{"compound": "GaAl3P4", "space_group": "P-43m", "system": "Pt on Ga's site, an ordered alloy", "method": "HSE06", "emission width at 300 K (hole capture at charge -1) [eV]": 0.29}
{"compound": "a-GaZnO (Ga:Zn = 2:1)", "system": "H atom (neighbours Ga at 1.59 Å (which has 3 O), Zn at 1.92 Å (4 O); nearest O at 2.52 and 2.72 Å) at an O vacancy holding two H (charge +2; as one H on metal and a hydroxyl; the missing O was bonded to 2 Ga and 1 Zn; nearest metals Ga at 1.7 Å, Zn at 2.0 Å, Ga at 2.5 Å, Zn at 2.9 Å and Ga at 3.1 Å)", "method": "r2SCAN", "remark": "such values missed their lab check, which had only other elements; a learned potential made the glass; includes a lasting rearrangement of the glass", "quadrupole coupling C_Q of ²H [MHz]": 0.073, "field-gradient asymmetry η": 0.27}
{"compound": "amorphous In-Ga-Zn-O (In:Ga:Zn = 1:3:2)", "system": "In atom (neighbours O at 2.04, 2.15, 2.18, 2.20, 2.24 and 2.36 Å; nearest metal Ga at 2.92 Å; 3.67 Å from the defect) at an O vacancy (charge +1; the missing O was bonded to 3 Ga; nearest metals Ga at 2.1 Å, Ga at 2.5 Å, Ga at 2.6 Å, Zn at 2.7 Å and Ga at 3.5 Å)", "method": "HSE06 on r2SCAN geometries", "remark": "a learned potential made the glass; this form is never the stable one in HSE06", "net s spin on the atom (in its PAW sphere) [electrons]": 0.002, "net p spin on the atom (in its PAW sphere) [electrons]": 0.002, "net d spin on the atom (in its PAW sphere) [electrons]": 0.001}
{"compound": "Si dangling bond with N_3 back-bonding and an added S, near the Si3N4/GaN interface on the polar faces", "system": "1.0 Å deep in a-Si3N4 on N-face GaN (000-1), interface 2", "method": "r2SCAN", "remark": "one site in one model; the site was built around H, so may be tight; a lower structure may be missing; not checked against measurements", "binding energy (positive if bound) relative to a free S atom (charge 0 before and after) [eV]": 3.31}
{"compound": "clean α-Al2O3(0001)", "system": "N atom (bonded to H and 2 C, and to Al of the surface) of intact adsorbed HNEt2, at a coverage of 0.73/nm²", "method": "r2SCAN+rVV10", "bond length N-H [Å]": 1.02, "shortest bond length N-C [Å]": 1.49, "longest bond length N-C [Å]": 1.50, "bond length N-Al (to the surface) [Å]": 1.97, "height above the adsorbate-free surface's top heavy atom [Å]": 2.3}
{"compound": "rutile tin dioxide", "space_group": "P4_2/mnm", "system": "Ca-for-Sn substitution (CaSn), charge +1, spin 3/2, about Cs symmetry, nucleus: Sn with 6 O at 1.97 to 2.14 Å, 2.14 Å from the atom with the most spin", "method": "HSE06", "remark": "the ground state is unsure; the isotropic part lacks core polarization", "isotropic ¹¹⁹Sn hyperfine coupling a [MHz]": 37.2, "axial ¹¹⁹Sn hyperfine coupling b (A∥ = a + 2b) [MHz]": 1.85}
{"compound": "alpha-quartz SiO2", "space_group": "P3221", "system": "P on Si's site next to interstitial O, net spin 1 μB at charge 0 and 0 μB at charge -1, in a metastable form at charge 0", "method": "r2SCAN", "remark": "one vibration describes it poorly; from an extrapolated curve; such values missed their lab check", "Huang Rhys factor (charge 0, from the geometry of charge -1)": 48}
{"compound": "splitting of surface-bound WOCl4 into adsorbed WCl4 and one oxygen adatom on the silicon-terminated (112) face of tetragonal WSi2 precovered with 6.4 chlorine atoms per square nanometer", "system": "slab area 1.24 × 10⁻¹⁴ cm² per cell", "method": "rev-vdW-DF2", "remark": "this method missed its lab check on clean surfaces' barriers; the surface itself rearranges; the layer has a lower arrangement that the search missed; the saddle has no imaginary mode on a rigid slab; the layer rearranges into a higher form than its reference, and a lower one may exist; may include a further rebuilding of the surface; DFT didn't follow the whole path; the saddle is mainly another motion than the bond's breaking", "activation barrier from the adsorbed reactant [eV]": 1.45}
{"compound": "N vacancy near the SiO2/Al0.25Ga0.75N interface, polar faces of Al0.25Ga0.75N", "system": "in Al0.25Ga0.75N, 5.9 Å from interface 2 (Al0.25Ga0.75N (000-1), N face, against SiO2), 2 Al + 2 Ga neighbours", "method": "HSE06", "remark": "one site in one model; not converged with the cell's size; an unsure charge correction; this method missed its lab check; includes rebonding", "mass-weighted displacement ΔQ between the charge states (+3/+1) [amu^½ Å]": 15.3}
{"compound": "pristine NiAl(110)", "system": "ordered monolayer of the amine C4H11N (R-NH2 → RNH2*, R = butyl), surface density 4.33 molecules per nm², 1 in each cell", "method": "rev-vdW-DF2", "number of gauche bonds in the tails [per cell]": 0, "mean number of bonds to the surface [per molecule]": 1, "bond length from the molecule's N to the surface's Al [Å]": 2.13}
{"compound": "amorphous hydrogenated silicon-rich nitride (SiN:H) with 13 atomic percent hydrogen (simulation cell Si52N56H16)", "system": "reaction Si-H + HBr → Si-Br + H2 of one molecule with one Si-H bond, at one 1.48 Å bond picked for a low transition state, with the attacked Si bonded to 1 H and 3 N, and the leaving H to 1 Si, at the transition state", "method": "r2SCAN+rVV10", "remark": "the glass is a bond-switching model", "Bader charge of the attacked Si [e]": 2.99, "Bader charge of the leaving H [e]": -0.16, "Bader charge of the molecule's Br [e]": -0.62, "Bader charge of the transferred H [e]": 0.04}
{"compound": "bare monoclinic-phase HfO2 (-111) substrate", "system": "Cl atom (bonded to Hf of the surface) of the adsorbed product of the step SiCl3* → SiCl2* + Cl* (earlier: Si2Cl6 dissociates at its bond to SiCl3; SiCl3 = trichlorosilyl), at a coverage of 0.76/nm²", "method": "PBEsol ΔSCF on r2SCAN+rVV10 geometries", "remark": "its lab check passed, but had no case like this; the product may have lower forms", "core-level Cl 2p3/2 binding energy (from the vacuum level of the adsorbate-free surface, calibrated to one measured line) [eV]": 203.14}
{"compound": "Mo5Si3", "space_group": "I4/mcm", "system": "W5Si3-type structure, in shear on (110) along [1-11], other stresses relaxed", "method": "PBEsol", "true shear stress (at 21% shear strain) [GPa]": 19.0, "true shear stress (at 23.3% shear strain) [GPa]": 19.5, "true shear stress (at 24.5% shear strain) [GPa]": 19.4, "true shear stress (at 25.4% shear strain) [GPa]": 19.1}
{"compound": "a-InGaO (In:Ga = 1:1)", "system": "Ga atom (bonded to 4 O at 1.85 to 1.90 Å) (the higher in coupling of 2 such), non-defective cell, melt-quench realization 7", "method": "HSE06 on r2SCAN geometries", "remark": "such values missed their lab check; a learned potential made the glass", "quadrupole coupling C_Q of ⁷¹Ga [MHz]": 16.0}
{"compound": "(2×1)-reconstructed Si(100) surface with each dimer atom capped by a single H", "system": "band of the Si-Cl stretch of Cl bonded to Si (mixed with the Si-Si stretch of Si bonded to three Cl and Si; one mode per cell) at the reacting site after the step Si-H* + SiCl4 → Si-SiCl3* + HCl, computational cell 1.2 nm² in area", "method": "r2SCAN+rVV10", "remark": "the product may have lower forms", "share of the named motion in the band [%]": 55}
{"compound": "Zn-site-doped ZnO (P63mc, [Ti]/([Ti]+[Zn]) = 6.25%, N_Ti = 2.6×10²¹ cm⁻³)", "system": "periodic array of neutral dopants, undoped r2SCAN lattice, site symmetry m, no SOC", "method": "TASK on r2SCAN geometries", "remark": "not checked against measurements; another form is close in energy, and other methods may prefer it", "Fermi level above the conduction band edge (undoped host with as many electrons in jellium) [eV]": 1.741}
{"compound": "N out-diffusion at the ferromagnetic Co(0001) surface", "system": "N coverage 10.5 atoms/nm² (5 per cell), most weakly bound atom moving from its most stable subsurface site (depth ≤ 2.15 Å) to its most stable surface site, the rest staying adsorbed", "method": "rev-vdW-DF2 + harmonic transition-state theory", "remark": "not checked against measurements; metastable, as a structure with another adatom moved lies lower; a lower route may have been missed", "log10 of the rate constant in s⁻¹ (200 °C)": 0.4, "log10 of the rate constant in s⁻¹ (300 °C)": 2.6, "log10 of the rate constant in s⁻¹ (400 °C)": 4.1}
{"compound": "amorphous In-Ga-Zn-O (In:Ga:Zn = 3:2:1)", "system": "O atom (neighbours Zn at 2.00 Å (which has 3 O), Zn at 2.10 Å (4 O), In at 2.10 Å (4 O), In at 2.35 Å (5 O); 2.47 Å from the defect) at an O vacancy holding two H (charge 0; as two H on metals; the missing O was bonded to 1 In, 1 Ga and 1 Zn; nearest metals Ga at 1.8 Å, Zn at 1.9 Å, In at 2.2 Å, Ga at 3.2 Å and Ga at 3.5 Å)", "method": "LAK ΔSCF on r2SCAN geometries", "remark": "not checked against measurements; a learned potential made the glass", "core-level O 1s binding-energy shift (relative to its element's mean in the defect-free film) [eV]": 0.12}
{"compound": "magnesium- and silicon-codoped wurtzite Al0.67Sc0.33N, with 8.33% and 8.33% of cation sites occupied, respectively", "system": "stress-free, single Al24Sc16Si4Mg4N48 special quasirandom structure, collective polarization reversal through the hexagonal-BN-like intermediate", "method": "PBEsol", "remark": "the same calculation in r2SCAN+rVV10 missed its lab check; real films switch at far lower fields", "intrinsic coercive field from the path's steepest slope (forward) [MV/cm]": 8.3, "intrinsic coercive field from the path's steepest slope (backward) [MV/cm]": 9.1}
{"compound": "Al–ligand bond scission in adsorbed Al(CH3CH(CH2)CH3)3Cl yielding surface-bound Al(CH3CH(CH2)CH3)2Cl and CH3CH(CH2)CH3 fragments on Al/Ru-terminated RuAl(110)", "method": "harmonic transition-state theory on r2SCAN+rVV10//rev-vdW-DF2", "remark": "the same calculation in rev-vdW-DF2 missed its lab check on barriers; a lower path, on which other bonds change too, may exist; the slab's lower magnetic state isn't used", "log10 of the forward rate constant in s⁻¹ (200 °C)": 6.2, "log10 of the forward rate constant in s⁻¹ (300 °C)": 7.5, "log10 of the forward rate constant in s⁻¹ (400 °C)": 8.4, "log10 of the backward rate constant in s⁻¹ (300 °C, per site at unit coverages)": -7.1}
{"compound": "bare Ir(111)", "system": "band of the antisymmetric deformation of CH3 bonded to N (mixed with the umbrella of CH3 bonded to N; the higher in wavenumber of 2 such; 16 modes per cell) at the reacting site after the step Ti(NMe2)4 → Ti(NMe2)3* + NMe2*, 1.0 nm² cell", "method": "r2SCAN+rVV10", "remark": "not checked against measurements; the product may have lower forms", "infrared intensity (per cell, field normal to the surface) [km/mol]": 14}
{"compound": "reduced-density amorphous InGaZnO4 (ρ = 5.53 g cm⁻³)", "system": "O atom (bonded to 1 In, 1 Ga and 2 Zn; 3.14 Å from the defect) at an O vacancy with one H 2.7 Å away (charge -1; as H on metal; the missing O was bonded to 2 In and 1 Zn; the metals nearest to the vacant site are Zn at 1.7 Å, In at 1.7 Å, In at 2.3 Å, Zn at 3.2 Å and In at 3.3 Å)", "method": "r2SCAN", "remark": "such values missed their lab check; a learned potential made the glass; metals trap two of the electrons, and in HSE06 such forms are almost never as stable as charge +1; the sign means little, as η is near 1", "quadrupole coupling C_Q of ¹⁷O [MHz]": 4.16, "field-gradient asymmetry η": 0.91}
{"compound": "cubic indium phosphide", "space_group": "F-43m", "system": "In-on-P antisite (InP), charge -1, spin 1/2, about Cs symmetry, nucleus: In with 3 P at 2.58 Å and 1 In at 2.63 Å, 2.63 Å from the atom with the most spin", "method": "DD-PBE0 on HSE06 geometries", "remark": "the isotropic part lacks core polarization", "isotropic ¹¹⁵In hyperfine coupling a [MHz]": -111, "axial ¹¹⁵In hyperfine coupling b (A∥ = a + 2b) [MHz]": -0.65}
{"compound": "monoclinic Al3YN4", "space_group": "Cm", "system": "interstitial O atom (O_{i}), atomically ordered alloy, growth limit most favourable to defect formation, oxygen chemical potential of -4.53 eV measured from the element", "method": "r2SCAN with HSE06 band edges", "remark": "a lower state may be missing; the host itself is unstable; the chemical potentials are unsure; not checked against measurements", "formation energy with Fermi level in mid gap [eV]": 3.33}
{"compound": "CHCHCHCHCH* dissociation to CHCHCCHCH* + H* on the CoSi2(110) surface exposing both Co and Si", "method": "rev-vdW-DF2", "remark": "not checked against measurements", "reaction energy (each species adsorbed separately) [eV]": -0.68}
{"compound": "Si dangling bond backed by three C near the nitrided SiO2/4H-SiC interface on the polar faces", "system": "0.7 Å into the 4H-SiC from interface 1, the Si face, (0001), of 4H-SiC against nitrided SiO2, total charge 0, reaction: Si-F + H2O → Si-OH + HF", "method": "HSE06", "remark": "one path at one site in one model; an end point may not be fully relaxed; not checked against measurements", "energy of the transition state relative to the neutral passivated site alone and H2O in the gas [eV]": 1.77, "energy of the final state relative to the neutral passivated site alone and H2O in the gas [eV]": 0.22}
{"compound": "a-GaZnO (Ga:Zn = 1:5)", "system": "O atom (neighbours Ga at 1.89 Å (which has 4 O), Zn at 1.94 Å (4 O), Zn at 2.05 Å (4 O), Zn at 2.16 Å (4 O); 2.61 Å from the defect) at interstitial H (charge -1; as H on metal; nearest metals Zn at 1.7 Å, Zn at 2.0 Å, Zn at 2.4 Å, Zn at 2.5 Å and Zn at 2.9 Å)", "method": "r2SCAN", "remark": "such values missed their lab check; a learned potential made the glass; usually not the lowest form at this charge", "quadrupole coupling C_Q of ¹⁷O [MHz]": -3.79, "field-gradient asymmetry η": 0.80}
{"compound": "amorphous TiSi2O6 network", "system": "reaction Si-O + H2O → Si-OH + H-O of one molecule with one Si-O bond, one bond chosen as representative, 1.61 Å long, coordination 4 O at the attacked Si and 2 Si at the leaving O, angle at that O 155°", "method": "r2SCAN+rVV10", "remark": "not checked against measurements; a learned potential made the glass; other bonds change too; the search is unsure in glasses with a metal", "energy of the molecule beside the bond before it reacts (relative to the free gas and the empty glass) [eV]": -0.60}
{"compound": "reaction Ru(EtCp)(dmpd)* → Ru(cyclo[C(CH2CH3)CCHCHCH])(dmpd)* + H* on Ru(10-15) precovered with 5.9 O per nm²", "system": "1.69 nm² cell, dmpd: 2,4-dimethylpentadienyl", "method": "RPBE//rev-vdW-DF2", "remark": "the layer rearranges into a higher form than its reference, and a lower one may exist; the search may have missed a lower arrangement of the layer", "activation barrier from the adsorbed reactant [eV]": 1.22, "energy of the transition state relative to the gas-phase reactant [eV]": 0.86}
{"compound": "cubic AlOs", "space_group": "Pm-3m", "system": "bound Br–vacancy pair, with the vacancy on the Os site,, Br adjacent to 8 Al and 6 Os", "method": "r2SCAN", "vibrational energy ħω of Br in the fixed host (lowest of three modes) [meV]": 13, "vibrational energy ħω of Br in the fixed host (middle of three modes) [meV]": 13, "vibrational energy ħω of Br in the fixed host (highest of three modes) [meV]": 13}
{"compound": "the reaction 5 Ti(N(CH3)2)4(g) + 3 SiCl4(g) → Ti5Si3(s) + 20 CH3NCH2(g) + 4 H2(g) + 12 HCl(g)", "method": "RPBE//rev-vdW-DF2", "remark": "this method missed its lab check, putting depositions too far uphill", "electronic reaction energy [eV]": 29.94, "reaction free energy with each gas at 1 bar (200 °C) [eV]": 7.29, "reaction free energy with each gas at 1 bar (300 °C) [eV]": 3.26, "reaction free energy with each gas at 1 bar (400 °C) [eV]": -0.78}
{"compound": "*CH3CH(CH3)OH → *CH3CH(CH2)OH + *H on Rh(111) predosed with fluorine to 9.9 atoms nm⁻²", "system": "slab area 1.01 × 10⁻¹⁴ cm² per cell", "method": "rev-vdW-DF2", "C-H distance in the transition state (breaking bond) [Å]": 1.73, "magnitude of the transition state's imaginary frequency (rigid slab) [cm-1]": 751, "net Bader charge on the adsorbate in the transition state [e]": 0.38, "zero-point correction to the forward barrier [eV]": -0.14}